1. La4Nb3VO16 in P-4, no. 81: r2SCAN+rVV10 E_f -3.4 eV/atom
2. Ga2SeS in P-3m1: AMSET (on r2SCAN's bands) electron drift mobility in the photodiode 91.2 cm²/Vs, hole mobility in the photodiode 82.1 cm²/Vs
3. CoSbS in P213, no. 198: HSE06 with spin-orbit coupling where it matters, at 300 K HSE06 hole DOS mass 1.38 m₀
4. Cs3VF8 in P63mc: r2SCAN+U highest piezoelectric coupling k² for thickness-longitudinal vibration 2.3 %, largest d33 over all crystal orientations 10.1 pC/N, maximum longitudinal piezoelectric constant e33 0.25 C m⁻², maximum effective transverse piezoelectric coefficient e31,f 0.19 C m⁻², maximum longitudinal piezoelectric voltage coefficient 146.7 mV m/N, (e31,f²/ε)_max 0.5 GPa
5. Na2SO3 in P-3, no. 147: r²SCAN shear modulus of elasticity 23 GPa, E 60 GPa
6. HgGaSbTe in R3m, no. 160: r²SCAN K0 46 GPa
7. Co3Ga2Ge in Cmmm, no. 65, (010) surface plane: r²SCAN surface energy per unit area 1.4 J m-2
8. Ba3La4O9 in R3, no. 146: r²SCAN K0 94 GPa